Computed values

compound; system; method; ionization potential [eV]
YSc2N3; (110) film, about 9 Å thick ({100} on the underlying cubic axes), with Al for the outermost Y; r²SCAN+D3(BJ)-ATM; 4.10